Calculated properties

With HSE, we obtain for the Zr_Y–Zr_Y center in bixbyite yttrium(III) oxide (charge -1, spin 1/2, on the Y site with 6 O at a mean 2.28 Å and the Y site with 6 O at a mean 2.28 Å, about C1 symmetry, nucleus: Zr with 6 O at 2.10 to 2.81 Å, part of the defect, 3.49 Å from the atom with the most spin) (remark: hardly checked against measurements for such a metal; much of the isotropic part may be the PAW potential's error; the isotropic part is numerically unsure by about 3 MHz; the orbital term is left out, and may be large; the isotropic part lacks core polarization) a ⁹¹Zr Fermi contact term A_iso of -2.63 MHz.

With r2SCAN+rVV10, we obtain for the etch step (*Si)2SiCl2 + HCl(g) → (*Si)SiCl3 + *SiH (HCl breaking the Si-Si back bond; once the site has reacted with 1 Cl2) on Cl-terminated Si0.5Ge0.5(100)-(2×1) with one Cl per dimer atom (Si site, nearest neighbors before the step: Cl 2.04 Å, Cl 2.06 Å, Si 2.33 Å, Si 2.33 Å, bond broken: 2.33 Å, cell area: 1.22 nm²) (remark: includes the strain of a crowded layer; its k-points omit Γ, so the gap may be too wide; one random arrangement of the alloy) a highest occupied level of the slab relative to the vacuum level before reaction of -6.28 eV and a LUMO level of the slab before the etch step (E_vac = 0) of -4.86 eV.

With r2SCAN+rVV10, we obtain for the band of the rock of CH3 bonded to N (mixed with the rock of CH3 bonded to C; the higher in wavenumber of 2 such; one mode per cell) at the reacting site before the step O-Hf(NEtMe)(OH)2* + H2O → O-Hf(OH)3* + HNEtMe (earlier: Hf(NEtMe)4 binds at O-H and loses NEtMe as HNEtMe, then H2O replaces the grafted group's NEtMe with OH, releasing HNEtMe (twice)) on α-cristobalite SiO2(101) surface with 4.9 single silanol groups per nm² (cell area 1.6 nm²) (remark: not checked against measurements) an IIR per cell (E ⊥ surface) of 13 km/mol.

Calculations on a surface O atom (bonded to 2 H and 2 La; donating 2 H bonds to O; 0.3 Å above the adsorbate-free surface's top heavy atom) beside reacted acetic acid (split into C2H3O2 (on La) and H (on O)) on (0001) face of hexagonal-phase La2O3 after hydroxylation, with OH at an areal density of 10.0 nm⁻² (0.83 nm⁻² coverage) with PBEsol ΔSCF on r2SCAN+rVV10 geometries (remark: its lab check passed, but had no case like this; one of several forms of this termination; the surface is metastable, as it has a lower form; other products may be lower; a little less sure, as it converged slowly) yield an O 1s binding energy (referenced to the vacuum level of the adsorbate-free surface, calibrated to one measured line) of 536.01 eV.

Calculations on an H atom (of a hydroxyl; nearest O at 0.981 and 1.86 Å; its O has Ga at 1.81 Å (which has 4 O), Ga at 2.06 Å (4 O)) at interstitial H (charge -1; as a hydroxyl; nearest metals Ga at 2.4 Å, Ga at 2.5 Å, Ga at 2.7 Å, Ga at 2.8 Å and In at 3.2 Å) in amorphous indium gallium oxide with an atomic In:Ga ratio of 1:2 with LAK on r2SCAN geometries (remark: such values missed their lab check, which had only other elements; a learned potential made the glass; it may ionize in a larger cell; metals trap two of the electrons, and in HSE06 such forms are almost never as stable as charge +1) yield a ²H NMR quadrupolar coupling parameter C_Q of 0.240 MHz and a quadrupolar asymmetry parameter ηQ of 0.09.

Calculations on the Ga_Zn–O_i center in indium gallium zinc oxide (space group #10) (no cation disorder, net spin moment 0 μB in charge state +1 and 1 μB in charge state 0, charge state +1 being a metastable configuration) with DD-r2SCAN (remark: one charge is never the lowest (negative U); the pair isn't bound at some charges) yield a (0/+1) CTL above the VBM of 2.58 eV and a (0/+1) CTL below the CBM of 1.50 eV.

With rev-vdW-DF2, we obtain for subsurface interstitial H under the Si-terminated Mo3Si(110) surface (the most weakly bound atom of an adsorbed layer of 10.3 H atoms/nm² (7 per cell), with the others left on the surface, most stable site up to 2.15 Å deep) a lowest of the three H normal-mode frequencies in a rigid host of 1115 cm^-1, a H local vibrational mode (LVM) frequency, middle of three, host frozen of 1180 cm^-1 and a largest of the three hydrogen vibration frequencies in the rigid-lattice approximation of 1367 cm^-1.

With HSE, we obtain for Pd_Ga in zinc-blende gallium monophosphide (charge 0, spin 3/2, about Td symmetry, nucleus: Ga with 4 P at 2.36 Å, 5.45 Å from the atom with the most spin, mean of 6 alike) (remark: the ground state is unsure; the isotropic part lacks core polarization) a gallium-69 hyperfine parameter along the principal axis of weakest coupling of 0.28 MHz, an intermediate-magnitude principal value of the ⁶⁹Ga hyperfine tensor of 0.31 MHz and a largest-magnitude principal value of the ⁶⁹Ga hyperfine tensor of 0.60 MHz.

Calculations on interstitial O (charge 0; 2.3 Å into the amorphous Al2O3 from the interface; nearest its centre are O at 0.0 Å, O at 1.5 Å and Al at 1.9 Å) in a stack of amorphous InGaZnO4 capped with amorphous Al2O3 with PBEsol on HSE06 geometries (remark: atoms' shifts narrowly missed their lab check; one small model of the interface; includes a wider rearrangement of the stack; atoms move off their sites) yield an initial-state O 1s XPS shift produced by the defect at a single atomic site 1.5 Å from its center of 2.85 eV, an initial-state Al 2p XPS shift produced by the defect at a single atomic site 1.9 Å from its center of 0.74 eV, an initial-state Al 2p XPS shift produced by the defect at a single atomic site 2.0 Å from its center of 0.51 eV, an initial-state In 3d XPS shift produced by the defect at a single atomic site 2.6 Å from its center of 0.62 eV, a defect-induced O 1s core-level binding energy shift (initial-state approximation, single atom at 2.7 Å from the defect centre, lower-valued of 2 groups there) of 0.46 eV and a defect-induced O 1s XPS binding energy shift in the initial-state approximation for the one atom of the higher-valued of 2 types located 2.7 Å from the center of the defect of 0.53 eV.

With GGA-PBEsol, we obtain for Ca/Ta co-doped tetragonal Hf0.5Zr0.5O2 (P42/nmc) with 6.25% Ca and 12.5% Ta on the cation sites (fully relaxed Hf13Zr13Ta4Ca2O64 supercell, one special quasi-random structure) (remark: the same calculation in r2SCAN+rVV10 missed its lab check; the tetragonal cell is distorted, and is tetragonal only on average) an energy above the polar orthorhombic phase (Pca2_1) of 30.7 meV per formula unit.

Calculations on F out-diffusion at the Cu(110) surface (1.8 F nm⁻², emergence from the most stable subsurface site (2.15–4.3 Å deep) to the most stable surface site) with BEEF-vdW on rescaled rev-vdW-DF2 geometries (remark: not checked against measurements; a whole plane shifted sideways, so it may depend on the slab's size; metastable, as a structure with a displaced host atom lies lower; the saddle leads to a state with a displaced host atom; not the effective barrier, as the route passes a lower minimum that would trap the atom) yield an energy of the saddle point relative to the starting site, without zero-point energy of 0.03 eV.

With GGA-PBEsol, we obtain for the band of the bend of CH bonded to two C and Ru (mixed with the C-C stretch of CH bonded to two C and Ru; umbrella of CH3 bonded to C; the highest in wavenumber of 5 such; 2 modes per cell) at the reacting site after the step O-H* + Ru(EtCp)2 → O-Ru(EtCp)* + EtCpH on hydroxylated α-Al2O3(0001), with 15.3 bridging OH per nm² (1.4 nm² cell) (remark: not checked against measurements; the product may have lower forms) an IIR per cell (E ⊥ surface) of 0.4 km/mol.

Calculations on the gas-phase abstraction Sc(Me-amd)3 + CH3 → Sc(CH3NC(CH3)NCH2)(Me-amd)2 + CH4 (Me-amd: N,N'-dimethylacetamidinate) with PW6B95-D3(BJ)//ωB97X-D3(BJ) (remark: the same calculation in ωB97M-V missed its lab check on transition metals' reaction enthalpies) yield an enthalpy of reaction at 298 K of -92.9 kJ/mol.

Calculations on *SiH(CH3)3 → *Si(CH3)3 + *H on CH3*-precovered Mo(110), 7.1 CH3* nm⁻² (surface cell area 1.12 nm²) with harmonic transition-state theory on r2SCAN+rVV10//rev-vdW-DF2 (remark: the same calculation in rev-vdW-DF2 missed its lab check on clean surfaces' barriers; any barrier to entering the layer is left out; may be too fast, as any rise to the separated fragments isn't counted) yield a log10(sr) at 300 °C, with sr the reactive sticking coefficient without blocking by the layer of -4.9.

With r²SCAN, we obtain for the Mg_Hf–S_O center in m-hafnium dioxide (defect charge 0, O site with CN = 3, host d(O–Hf) = 2.04–2.14 Å) (remark: such values missed their lab check, which had only other elements) an initial-state ΔBE(Hf 4f) vs. defect-free crystal (single atom at r = 2.5 Å from defect center) of 0.04 eV, an initial-state ΔBE(Hf 4f) vs. defect-free crystal (single atom at r = 2.7 Å from defect center) of -0.04 eV and an initial-state ΔBE(Hf 4f) vs. defect-free crystal (single atom at r = 3.4 Å from defect center) of 0.12 eV.

With HSE, we obtain for W_Bi in rhombohedral dibismuth tritelluride (space group #166) (remark: spin-orbit coupling matters here, and is left out; less sure for a partly filled d or f shell; this method missed its lab check) a (0/+1) CTL above the VBM of 0.17 eV and a (0/+1) CTL below the CBM of 0.69 eV.

With HSE, we obtain for Al_ad on free-standing ML GaTe (remark: depends on the cell's size; the same atoms are lower as another defect; such values missed their lab check) a (-1/0) CTL above the VBM of 2.28 eV, a (-1/0) CTL below the CBM of -0.11 eV and a (0/-1) charge transition level relative to the vacuum level of -3.45 eV.

Calculations on interstitial indium near the interface between amorphous HfO2 and the underlying amorphous InGaZn4O7 (on the a-HfO2 side, 0.4 Å from interface 1, bonds to O: 4 at charge +3, 3 at charge +1) with HSE (remark: one site in one model; the defect moves or rebonds away from this site) yield an integrated spin density in charge state +2 of 1 μB, a distance from the In atom to its nearest bonded neighbor, O, in the +2 charge state of 2.123 Å, an IAO partial charge on In (charge state +2) of 0.73 e and a highest Hirshfeld atomic spin density, on In, q = +2 of 0.41 μB.

With RPBE on rescaled r2SCAN geometries, we obtain for interstitial C diffusion in dipalladium silicide (space group #189) (remark: not checked against measurements; one hop wasn't confirmed by a DFT saddle, so a barrier may be higher) an activation barrier for 3D migration neglecting zero-point vibrational energy of 1.32 eV and an Em for 3D diffusion (incl. r2SCAN ZPE) of 1.32 eV.

With harmonic transition-state theory on RPBE//rev-vdW-DF2, we obtain for the cleavage of Al(CH3)ClI* into Al(CH3)Cl* and I* on Al/Cu-terminated η2-CuAl(001) (setting with b shortest and a longest) a log10 of the forward rate constant in s⁻¹ at 200 °C of 7.2, a log10 of the forward rate constant in s⁻¹ at 300 °C of 8.2, a log10 of the forward rate constant in s⁻¹ at 400 °C of 8.9, a log₁₀(k_−1/s⁻¹), reverse step, per site with θ = 1 for each reacting adsorbate, T = 300 °C of 8.4 and a log10 of the reactive sticking probability at 300 °C of 0.0.

With HSE, we obtain for S_O in beta-gallia (net charge +1, electron spin 1/2, host O site with 3 bonds to Ga averaging 1.91 Å, symmetry close to C1) (remark: this charge is never the stable one) a total spin-up minus spin-down population of the Ga atoms of 0.03 electrons, a total spin-up minus spin-down population of the O atoms of 0.41 electrons and a total spin-up minus spin-down population of the S atoms of 0.56 electrons.

With RPBE on r2SCAN geometries, we obtain for interstitial Sb diffusion in tantalum aluminum carbide (Ta2AlC) (space group #194) (remark: not checked against measurements) a barrier to migration parallel to the (001) plane of 1.13 eV, an upper-bound activation energy for migration in three dimensions of 8.16 eV and a solution energy at the highest saddle point, relative to bulk Sb of 4.39 eV.

With ωB97M-V/SMD//B3LYP-D4, we obtain for the intermediate in the aqueous oxidation of the Si-Si bond of SiF-Si at a corner of a ten-atom cage cut from silicon and capped with H, as on a (111) face (a cluster model of silicon) by ClO⁻ (3 further explicit waters, etchant at 1 mol/L, multistep oxidation; at this point: adduct) a bond order (Wiberg) of the Si–Si linkage to the departing fragment of 0.86, an IAO atomic charge at the Si centre of 0.79 e, a leaving Si atom charge (IAO) of 0.16 e and a Wiberg bond order (WBO) of the new silicon–oxygen bond of 0.43.

Calculations on an O atom (bonded to 2 Ga and 1 Zn at 1.82 to 2.18 Å) in amorphous gallium zinc oxide with an atomic Ga:Zn ratio of 1:1 (defect-free quenched configuration #3) with LAK on r2SCAN geometries (remark: such values missed their lab check; a learned potential made the glass) yield a ¹⁷O C_Q of 3.64 MHz.

With PBEsol on HSE06 geometries, we obtain for the F_O–Ga_Hf center in ordered Hf0.5Zr0.5O2 (space group #7) (polar orthorhombic phase, Hf and Zr in alternate (001) planes, charge +1, spin 1/2, on the O site with 2 Hf and 1 Zr at a mean 2.11 Å, about C1 symmetry, nucleus: F with 1 Hf at 2.08 Å and 1 Zr at 2.21 Å, part of the defect, 2.66 Å from the atom with the most spin) (remark: a lower, rearranged state exists; in a test radical the isotropic part was over 25% off the all-electron value) an isotropic part of the fluorine-19 hyperfine coupling of -6.94 MHz and an axial component b of the fluorine-19 hyperfine interaction (A∥ = a_iso + 2b) of 11.0 MHz.

Calculations on an In atom (bonded to 7 O; 3.69 Å from the defect) at an O vacancy (charge 0; the missing O was bonded to 1 In and 2 Ga; nearest metals Ga at 1.1 Å, Ga at 1.7 Å, In at 2.6 Å, In at 3.0 Å and Zn at 3.3 Å) in a-InGaZnO (In:Ga:Zn = 2:1:1) with HSE06 on r2SCAN geometries (remark: such values missed their lab check, which had only other elements; a learned potential made the glass) yield a ¹¹⁵In quadrupole coupling C_Q (eQV_zz/h) of 239 MHz.

Calculations on interstitial La in amorphous W50Si20N30 (relaxation started from the biggest holes in the network, averaged over sites) with r²SCAN (remark: a learned potential made the glass) yield a QTAIM charge of La at the saddle point of the hop with the smallest migration barrier of 1.45 e, a La Bader volume in the transition state for the lowest-barrier migration hop of 19.3 Å^3, a magnetic moment of La at the saddle point of the jump with the lowest migration barrier of 0 μB and a distance from La to its nearest atom at the easiest hop's saddle of 2.43 Å.

With r2SCAN+rVV10, we obtain for a shorted capacitor of wurtzite Ga0.67Sc0.33N (0001) between Ta-ended TaC(111) electrodes (8 cation planes thick, ordered alloy with zigzag chains of the rarer cation, rock-salt TaC strained to fit the film, abrupt single-domain model, at the interface that the polarization points toward) (remark: not checked against measurements) an areal density of Sc(film)–Ta(electrode) contacts of 10.6 per nm², a smallest interatomic separation between film-side Sc and electrode-side Ta of 3.12 Å and an average Sc–Ta contact length (Sc in the film, Ta in the electrode) of 3.14 Å.

With ωB97M-V//ωB97X-D3(BJ), we obtain for the gas-phase dissociation AlCl2(hmds)⁺ → AlCl(hmds) + Cl⁺ (hmds: bis(trimethylsilyl)amido) (remark: not checked against measurements) an energy of dissociation at 0 K of 9.73 eV.

Calculations on W_Si in the vicinity of the Si4O5N2/Si(001) interface (z = 1.4 Å into a-Si4O5N2 (z = 0 at interface 2), bonding neighbors: 1 N, 3 O) with r²SCAN (remark: one site in one model; the same calculation in HSE06 missed its lab check) yield a defect level (+1/0) above EV of silicon of 0.36 eV.

With r²SCAN, we obtain for the N-decorated V_O near the interface between Al2O3 and Al0.25Ga0.75N(0001) (amorphous Al2O3 on Al0.25Ga0.75N(000-1) (N face), interface no. 2, 1.1 Å from the interface into the Al2O3) (remark: one site in one model; the defect moves or rebonds away from this site; not checked against measurements) an energy of reaction for passivation, with the atomic chemical potential fixed by N2 molecules and EF at the centre of the Al0.25Ga0.75N band gap (negative if energy is released) of -1.37 eV and a passivation energy using NH3, liberating 3/2 H2, negative when exothermic, with EF at gap centre of Al0.25Ga0.75N of -0.38 eV.

Calculations on SiF4 + CH3CH(CH3)OH → SiF3OCH(CH3)2 + HF (gas-phase protonolysis) with CCSD(T)//ωB97X-D3(BJ) (remark: the same calculation in ωB97M-V missed its lab check on activation energies) yield an enthalpy of the singlet transition state relative to the separated reactants at 298 K of 79.8 kJ/mol.